compound & case & method & remark & E_B(Ir 4f7/2) (E_F = 0, calibrated to one experimental line) [eV] & Ir 4f7/2 binding energy shift relative to the substrate peak [eV] & ΔBE_initial(Ir 4f7/2) vs. substrate peak [eV] & Ir 4f7/2 core-level shift from the substrate line (final-state part only) [eV] \\
\hline
adsorbate-free Ir (111) facet & surface Ir atom (bonded to 9 Ir, and to C of the adsorbate; 0.1 Å above the adsorbate-free surface's top heavy atom) beside reacted ZnEt2 (split into C2H5Zn (on Ir) and C2H5 (on Ir)), surface coverage 0.98 nm⁻² & r2SCAN ΔSCF on r2SCAN+rVV10 geometries & its lab check passed, but had no case like this; other products may be lower & 60.48 & -0.33 & -0.45 & 0.12 \\